We ran LAK on r²SCAN geometries on a Ga atom (bonded to 4 O; to 5 O without the defect; 2.26 Å from the defect) at an O vacancy (charge +2; the missing O was bonded to 3 Ga; nearest metals Ga at 2.3 Å, Ga at 2.3 Å, Ga at 2.9 Å, Zn at 3.0 Å and Ga at 3.0 Å) in non-crystalline In–Ga–Zn oxide with [In]:[Ga]:[Zn] = 1:4:1 (remark: such values missed their lab check; a learned potential made the glass; includes a lasting rearrangement of the glass; the sign means little, as η is near 1) and found that its quadrupole coupling C_Q of ⁷¹Ga is -14.1 MHz.

When a Ga atom (bonded to 5 O; to 4 O without the defect; 3.74 Å from the defect) at an O vacancy holding one H (charge -1; as H on metal; the missing O was bonded to 1 In and 2 Ga; nearest metals Ga at 1.7 Å, In at 1.8 Å, Ga at 2.2 Å, Ga at 3.2 Å and Ga at 3.3 Å) in amorphous In-Ga-O with In:Ga = 1:5 is calculated with r2SCAN meta-GGA (remark: such values missed their lab check; a learned potential made the glass; metals trap two of the electrons, and in HSE06 such forms are almost never as stable as charge +1), the quadrupole coupling C_Q of ⁷¹Ga is -12.2 MHz and the field-gradient asymmetry η is 0.43.

When a Ga atom (bonded to 5 O; 3.10 Å from the defect) at an O vacancy holding two H (charge +2; as one H on metal and a hydroxyl; the missing O was bonded to 1 In and 2 Ga; nearest metals Ga at 1.9 Å, In at 1.9 Å, Ga at 3.1 Å, Ga at 3.2 Å and Ga at 3.6 Å) in non-crystalline In–Ga–Zn oxide with [In]:[Ga]:[Zn] = 2:3:1 is calculated with LAK on r²SCAN geometries (remark: such values missed their lab check; a learned potential made the glass; includes a lasting rearrangement of the glass), the quadrupole coupling C_Q of ⁷¹Ga is 15.1 MHz.

We ran LAK on r²SCAN geometries on a Ga atom (with a share of the trapped electrons; neighbours O at 1.85, 1.90 and 1.93 Å; nearest metal Ga at 2.53 Å; 3.07 Å from the defect) at an O vacancy holding one H (charge -1; as H on metal; the missing O was bonded to 2 Ga and 1 Zn; nearest metals Ga at 1.8 Å, Ga at 1.9 Å, Ga at 3.1 Å, Ga at 3.1 Å and Zn at 3.3 Å) in amorphous Ga-Zn-O with Ga:Zn = 2:1 (remark: such values missed their lab check; a learned potential made the glass; metals trap two of the electrons) and found that its quadrupole coupling C_Q of ⁷¹Ga is 15.4 MHz and its field-gradient asymmetry η is 0.68.

We ran LAK on r²SCAN geometries on a Ga atom (bonded to 5 O; to 4 O without the defect; 1.83 Å from the defect) at an O vacancy with one H 3.9 Å away (charge +1; as H on metal; the missing O was bonded to 3 Ga; the metals nearest to the vacant site are Ga at 1.8 Å, Ga at 2.1 Å, Ga at 2.4 Å, Ga at 2.9 Å and Ga at 3.2 Å) in amorphous Ga-Zn-O with Ga:Zn = 5:1 (remark: such values missed their lab check; a learned potential made the glass) and found that its quadrupole coupling C_Q of ⁷¹Ga is -11.4 MHz.

When a Ga atom (bonded to 4 O; to 5 O without the defect; 2.88 Å from the defect) at an O vacancy holding two H (charge +2; as one H on metal and a hydroxyl; the missing O was bonded to 3 Ga; nearest metals Ga at 1.7 Å, Ga at 2.1 Å, Ga at 2.9 Å, Ga at 3.3 Å and Ga at 3.4 Å) in Ga₂O₃ in the amorphous state is calculated with LAK on r²SCAN geometries (remark: such values missed their lab check; a learned potential made the glass; the sign means little, as η is near 1), the quadrupole coupling C_Q of ⁷¹Ga is 28.3 MHz.

When a Ga atom (bonded to 4 O at 1.84 to 1.95 Å) in amorphous Ga-Zn-O with Ga:Zn = 1:2 (quenched sample no. 5, free of defects) is calculated with r²SCAN with semicore states (remark: such values missed their lab check; a learned potential made the glass), the quadrupole coupling C_Q of ⁷¹Ga is 23.5 MHz.

We ran HSE06 on r²SCAN geometries on a Ga atom (bonded to 4 O; 3.26 Å from the defect) at an O vacancy holding one H (charge -1; as H on metal; the missing O was bonded to 2 In and 2 Zn; nearest metals Zn at 1.7 Å, Zn at 1.9 Å, In at 2.4 Å, Zn at 2.5 Å and Ga at 3.2 Å) in non-crystalline In–Ga–Zn oxide with [In]:[Ga]:[Zn] = 3:1:1 (remark: such values missed their lab check; a learned potential made the glass; it may ionize in a larger cell; metals trap two of the electrons, and in HSE06 such forms are almost never as stable as charge +1; includes a lasting rearrangement of the glass) and found that its quadrupole coupling C_Q of ⁷¹Ga is 24.0 MHz.

When a Ga atom (bonded to 5 O; 2.39 Å from the defect) at interstitial H (charge +1; as a hydroxyl; nearest metals Ga at 2.4 Å, In at 2.6 Å, In at 2.7 Å, In at 2.9 Å and Ga at 3.1 Å) in amorphous In-Ga-O with In:Ga = 1:2 is calculated with HSE06 on r²SCAN geometries (remark: such values missed their lab check; a learned potential made the glass), the quadrupole coupling C_Q of ⁷¹Ga is -16.2 MHz.

When a Ga atom (bonded to 4 O; 3.55 Å from the defect) (the lower in coupling of 2 such) at interstitial H (charge +1; as a hydroxyl; nearest metals Zn at 2.4 Å, Ga at 2.4 Å, Zn at 2.4 Å, Ga at 2.6 Å and Zn at 3.0 Å) in amorphous Ga-Zn-O with Ga:Zn = 1:1 is calculated with HSE06 on r²SCAN geometries (remark: such values missed their lab check; a learned potential made the glass), the quadrupole coupling C_Q of ⁷¹Ga is -9.0 MHz.

When a Ga atom (bonded to 4 O at 1.85 to 1.92 Å) in non-crystalline In–Ga–Zn oxide with [In]:[Ga]:[Zn] = 1:3:6 (quenched sample no. 6, free of defects) is calculated with r²SCAN with semicore states (remark: such values missed their lab check; a learned potential made the glass), the quadrupole coupling C_Q of ⁷¹Ga is 23.8 MHz.

We ran r2SCAN meta-GGA on a Ga atom (with a share of the trapped electrons; neighbours O at 1.88, 1.89 and 1.92 Å; nearest metal Zn at 2.35 Å; 3.81 Å from the defect) at interstitial H (charge -1; as a hydroxyl; nearest metals Ga at 2.2 Å, Zn at 2.4 Å, Zn at 2.5 Å, Ga at 2.5 Å and Zn at 2.6 Å) in non-crystalline In–Ga–Zn oxide with [In]:[Ga]:[Zn] = 1:2:1 (remark: such values missed their lab check; a learned potential made the glass; metals trap two of the electrons, and in HSE06 such forms are almost never as stable as charge +1; includes a lasting rearrangement of the glass) and found that its quadrupole coupling C_Q of ⁷¹Ga is -20.6 MHz and its field-gradient asymmetry η is 0.48.